DFT results

barium-doped Hf<sub>0.75</sub>Zr<sub>0.25</sub>O<sub>2</sub> in the polar Pca2_1 phase, Ba on 3.12% of cation sites with compensating V_O on 1.56% of O sites, stress-free, one quasi-random Hf23Zr8BaO63 cell by r²SCAN+rVV10 -> effective coordination number of O 3.3, mean bond length of O 2.132 Å
alpha-quartz O<sub>2</sub>Si, O<sub>i</sub>-O<sub>i</sub> complex, charge 0, spin 1, about C1 symmetry, nucleus: O with 2 Si at 1.62 to 1.63 Å, 3.48 Å from the atom with the most spin by HSE06 -> principal ¹⁷O hyperfine value (smallest in size) -0.51 MHz, principal ¹⁷O hyperfine value (middle in size) -0.66 MHz, principal ¹⁷O hyperfine value (largest in size) -4.74 MHz, core-polarization part of the isotropic ¹⁷O hyperfine coupling 0.87 MHz
gaseous B2Cl4, name: diboron tetrachloride by ωB97X-D3(BJ) -> Hirshfeld charge on each Cl atom -0.04 e, Hirshfeld charge on each B atom 0.08 e
MoOF<sub>4</sub>* dissociation to MoOF<sub>3</sub>* + F* at the (111) surface of molybdenum by rev-vdW-DF2 (remark: this method missed its lab check; it probably has a faster way to split) -> activation barrier from the adsorbed reactant 0.07 eV, energy of the transition state relative to the gas-phase reactant -4.60 eV
amorphous Al2O3 with 7.2 OH per nm², full inhibitor layer of (diethylamino)trimethylsilane (bound by SiMe3(NEt2) + H* → SiC3H9* + C4H11N), 1.11 nm² cell, 2.7 molecules per nm² by HSE06-D3(BJ)//r²SCAN+rVV10 (remark: r2SCAN+rVV10 missed its lab check on layers' densities and losses; one patch of a glass that a learned potential made; the slab has a lower form; this layer may not form) -> mean reaction energy per molecule -1.19 eV, reaction energy of putting back the most weakly held molecule -1.09 eV
HfO2/nitrided SiO2 on Si(001), Si atom (bonded to 2 O at 1.62 to 1.68 Å and 2 N at 1.67 to 1.72 Å; 1.5 Å into the amorphous SiO2 from the SiO2/HfO2 interface nearest the channel's upper face) in a stack by PBEsol ΔSCF on HSE06 geometries (remark: atoms' shifts narrowly missed their lab check; one small model of the interface; the frozen core made Si's shifts 12% too large in test molecules; includes this model's interface dipole) -> core-level Si 2p binding-energy shift (relative to the mean line inside the Si) 2.40 eV, initial-state part of the Si 2p shift (relative to the mean line inside the Si) 0.74 eV, final-state (screening) part of the Si 2p shift (relative to the mean line inside the Si) 1.66 eV
tetragonal (P42/nmc) HfO2 with Y on 6.25% of the cation sites, Sc on 6.25% of the cation sites and compensating vacancies on 3.12% of the O sites, stress-free, one quasi-random Hf28Y2Sc2O62 cell by LDA (remark: the same calculation in r2SCAN+rVV10 missed its lab check; the tetragonal cell is distorted, and is tetragonal only on average) -> mean static permittivity (at fixed strain) 25.6, lowest principal static permittivity (at fixed strain) 22.6, middle principal static permittivity (at fixed strain) 26.3, highest principal static permittivity (at fixed strain) 28.1
gas-phase reaction [Sn(OEt)4]2 → 2 Sn(OEt)4 by r²SCAN-D4//PBE0-D3(BJ) (remark: not checked against measurements) -> dissociation enthalpy at 298 K 147.6 kJ/mol
gas-phase dissociative ionization e⁻ + GaCl2(OPh) → GaCl2⁺ + OPh + 2 e⁻ by ωB97M-V//ωB97X-D3(BJ) (remark: not checked against measurements) -> thermochemical threshold energy at 0 K 11.00 eV
gadolinium-doped Al<sub>0.75</sub>Sc<sub>0.25</sub>N, rocksalt phase, doping level 8.33% of cation sites, stress-free, one quasi-random Al32Sc12Gd4N48 cell by LDA (remark: the same calculation in r2SCAN+rVV10 missed its lab check) -> energy relative to the wurtzite phase 120.2 meV per formula unit
additional Cl atom in a-MoN, mean over cells, without zero-point energy by PBEsol on rescaled r²SCAN geometries (remark: not checked against measurements; a site's energy may be too low, if the glass itself settled; a most stable site has a host atom moved to another place, and a lower one may have been missed; the glass itself settled at a site, which makes this unsure; leaves out a cell with no converged saddle; for H in metallic glasses such barriers are mostly above the measured ones; a learned potential made the glass) -> activation energy of diffusion 4.46 eV
hydroxylated m-HfO<sub>2</sub>(-111) with terminal and bridging OH coverages of 2.3 and 2.3 nm⁻², N atom (bonded to 2 C and Ta; one of 5 alike) of intact adsorbed Ta(NMe2)5, coverage 0.76 per nm² by r²SCAN ΔSCF on r²SCAN+rVV10 geometries (remark: its lab check passed, but had no case like this; at best metastable, as a reacted form is lower) -> core-level N 1s binding energy (from the vacuum level of the adsorbate-free surface, calibrated to one measured line) 402.15 eV